Calculated properties

β-Si3N4(0001) with mixed OH/NH termination (6.0 and 6.0 groups per nm², respectively), reaction Ru(PhEt)(Et-chd) → Ru(PhEt)* + Et-chd (Ru(PhEt)(Et-chd) = (1-ethyl-1,4-cyclohexadiene)(ethylbenzene)ruthenium), 1.50 nm² slab cell, gas phase at 10 Pa | transition-state theory on r2SCAN+rVV10 (remark: this method missed its lab check on sticking probabilities; a lower path may exist; from a constrained structure, not a true saddle; the slab has a lower form; with estimated vibrations) | log10 of the prefactor of the reaction from the adsorbed state in s⁻¹ (250 °C) 12.1 | log10 of the rate constant of the reaction from the adsorbed state in s⁻¹ (250 °C) -16.0
methylated amorphous SiO2 (a model of SiOCH), with 2.8 Si-CH3 and 1.4 OH per nm², carrying the product of O-H* + Ru(tmm)(CO)3 → O-Ru(CO)3(tmm·H)*, reaction Ru(CO)3(tmm·H)* + H2 → Ru(CO)2(tmm·H)(H2)* + CO, 1.45 nm² slab cell, gas phase at 10 Pa | transition-state theory on r2SCAN+rVV10 (remark: not checked against measurements; a lower path may exist; one patch of a glass that a learned potential made; the precursor's own reaction is doubtful; the slab may have a lower form; with estimated vibrations) | log10 of the prefactor of the reaction from the adsorbed state in s⁻¹ (250 °C) 10.4 | log10 of the rate constant of the reaction from the adsorbed state in s⁻¹ (250 °C) -5.3
bare W(110), reaction [C4H7O]* + Hf(NMe2)4 → NMe2* + [C4H7O]Hf(NMe2)3* (Hf(NMe2)4 = tetrakis(dimethylamido)hafnium) at a full inhibitor layer of butanal (bound by butanal → C4H7O* + ½ H2; 4.0 per nm²), less one molecule per cell,, 1.48 nm² cell, gas at 10 Pa | transition-state theory on r2SCAN+rVV10 (remark: not checked against measurements; with estimated vibrations) | log10 of the prefactor of the reaction from the adsorbed state in s⁻¹ (250 °C) 8.5 | log10 of the rate constant of the reaction from the adsorbed state in s⁻¹ (250 °C) -3.5
amorphous TiO2 with 4.1 OH per nm², reaction MoO2Cl2 → MoO2Cl* + Cl*, 1.46 nm² cell, gas at 10 Pa | transition-state theory on r2SCAN+rVV10 (remark: this method missed its lab check on sticking probabilities; one patch of a glass that a learned potential made; with estimated vibrations) | log10 of the prefactor of the reaction from the adsorbed state in s⁻¹ (250 °C) 13.5 | log10 of the rate constant of the reaction from the adsorbed state in s⁻¹ (250 °C) 10.8